RhScSi [Pnma] by DFT (r2SCAN) → D_calc 6.12 g cm⁻³, energy relative to the most stable decomposition products -78 meV/atom, cohesive energy of the solid 5.89 eV/atom, electronic density of states at the Fermi level N(EF) 0.35 per eV per atom
Ca₇B₂ [R3̄] by DFT (r2SCAN) → D_calc 1.59 g cm⁻³, energy relative to the most stable decomposition products 280 meV/atom, cohesive energy of the solid 2.85 eV/atom, electronic density of states at the Fermi level N(EF) 0.68 per eV per atom
FeMnGe₂ [Pmm2] by DFT (r2SCAN) → D_calc 7.20 g cm⁻³, energy relative to the most stable decomposition products 60 meV/atom, cohesive energy of the solid 3.97 eV/atom, electronic density of states at the Fermi level N(EF) 0.44 per eV per atom
NbHfBa₂Te₆ [P1] by DFT (r2SCAN) → D_calc 6.24 g cm⁻³, energy relative to the most stable decomposition products 56 meV/atom, cohesive energy of the solid 4.30 eV/atom
PbW₃ [P4/nmm] by DFT (r2SCAN) → D_calc 16.26 g cm⁻³, energy relative to the most stable decomposition products 53 meV/atom, cohesive energy of the solid 6.63 eV/atom, electronic density of states at the Fermi level N(EF) 0.43 per eV per atom
MoSnO₄ [C2/c] by DFT (r2SCAN) → D_calc 5.09 g cm⁻³, energy relative to the most stable decomposition products 136 meV/atom, cohesive energy of the solid 5.23 eV/atom
BaCaSn2Sb4 [P21/m] by DFT (r2SCAN) → D_calc 5.58 g cm⁻³, energy relative to the most stable decomposition products 43 meV/atom, cohesive energy of the solid 3.19 eV/atom, electronic density of states at the Fermi level N(EF) 0.13 per eV per atom
FeYAsO₆ [P1] by r²SCAN+U+rVV10 → D_calc 4.98 g cm⁻³, energy relative to the most stable decomposition products 69 meV/atom
K₂Co₂Si₂O₉ [P1̄] by DFT (r2SCAN) → D_calc 2.89 g cm⁻³, cohesive energy of the solid 5.02 eV/atom
AlLa₂O₄ [P2₁/c] by DFT (r2SCAN) → D_calc 5.30 g cm⁻³
NiSi2Sb [P3m1] by r²SCAN+rVV10 → D_calc 5.54 g cm⁻³, energy relative to the most stable decomposition products 46 meV/atom, cohesive energy of the solid 4.56 eV/atom, electronic density of states at the Fermi level N(EF) 0.25 per eV per atom
Au₃Mn₂Sb₃ [P3₁] by r²SCAN+rVV10 → D_calc 9.45 g cm⁻³, energy relative to the most stable decomposition products 47 meV/atom, cohesive energy of the solid 3.50 eV/atom, electronic density of states at the Fermi level N(EF) 0.28 per eV per atom